First-principles data

crystal	symmetry	system	method	remark	result
Rh(EtCp)(chd) adsorbed on Rh(211)	-	chd: 1,3-cyclohexadiene	rev-vdW-DF2	-	change in zero-point energy upon adsorption -0.18 eV; net QTAIM charge on the adsorbate -0.16 e; ΔΦ_ads at an area of 1.78 nm² per adsorbate -0.89 eV; upper end of the adsorbate's harmonic vibrational spectrum 3122 cm^-1
the gas-phase ion-pair formation e⁻ + RuEt(CO)2 → Ru(CO)2⁻ + C2H5⁺ + e⁻	-	-	CCSD(T)//ωB97X-D3(BJ)	not checked against measurements	0 K thermochemical limit for the reaction 9.25 eV
α-alumina	R-3c, #167	Mg_{Al}-F_{O} pair, charge 0, atom: F with 3 Al at 1.88 to 2.17 Å and 1 Mg at 1.98 Å, part of the defect	PBEsol ΔSCF on r2SCAN geometries	such values missed their lab check, which had only other elements	F 1s binding energy minus that of fluorine substituting for oxygen in charge state +1 -0.45 eV
proton bonded to O at the 180° domain wall on (010) in polar orthorhombic (Pca2₁) HfO2	-	+1 charge state, 4-coordinated O site, defect position (0.25, 0.25, 0.25) in the nonpolar parent cell, 1 defect/53 Å² of wall, tetragonal mode changing sign across the wall with polar layers in register, local Pbca structure	PBEsol on r2SCAN+rVV10 geometries	not checked against measurements; the proton changes its anion as the wall passes; a lower form on the path isn't counted; uncorrected for its images' field, which can attract the wall	E_b to the domain wall (positive if attractive) 0.258 eV